First-principles data

Within HSE06, substitutional Cl on the O site (ClO) in cubic Ba2FeNbO6 (space group No. 225) (1 out of 24) (remark: not the ground state) is found to have a net spin magnetisation per cell of 19 μB and a largest on-site spin moment of 4.106 μB.
Within HSE06, the (11-20) surface of Zr3N4 (space group R-3m) (6.8 Å film) is found to have a surface energy γ of 2.0 J/m2.
A 2D form of monoclinic InGa2TeSe2 (space group No. 8) (thickness of 2 layers) was studied in r2SCAN+D3(BJ), where its cleaving energy equals 0.3 J/m2.
tetragonal Ta3W4Cr (space group No. 123) was studied in HSE06, where its computed energy gap equals 0.0 eV.
Substitutional Al on the As site (AlAs) in a sheet of SnAs (1 out of 18) was studied in PBEsol, where its substitutional energy equals 1.5 eV.
A 2D form of monoclinic OsTlOCl4 (space group No. 12) (number of layers: 1) was studied in LDA (remark: doubtful), where its electronic DOS in a window of about ±0.2 eV centered on the Fermi energy equals 0.433 states/eV per atom.
Within r2SCAN, Au8In (space group C2/m) is found to have a ΔHf of -0.1 eV atom⁻¹.
Within r2SCAN, substitutional W on the Fe site (WFe) (next to 4 Fe and 4 Si) in gupeiite (Fe3Si) (1 out of 24) is found to have an a of 5.656 Å, an average nearest-neighbor distance at the 8-coordinate dopant site of 2.537 Å and a change in cell volume per atom of 1.889 %.
the (100) tetragonal HfGeTe surface (space group No. 129) (slab thickness = 3.8 Å) was studied in rev-vdW-DF2, where its electronic DOS in a window of about ±0.2 eV centered on the Fermi energy equals 0.749 states/eV per atom.
Si substituting for As in Sc4AsS2 (space group P21/m) (1 in 4) was studied in LDA, where its electronic DOS in a window of about ±0.4 eV centered on the Fermi energy equals 0.632 states/eV per atom.
A sheet of RhMn3Te8 (space group R-3m) (1 layer) was studied in PBEsol, where its WF equals 4.9 eV.
The (110) surface of Ca4AuSnN2 (space group Amm2) (4.3 Å film) was studied in MACE-MPA-0 (machine-learned potential), where its surface energy γ equals 0.7 J/m2.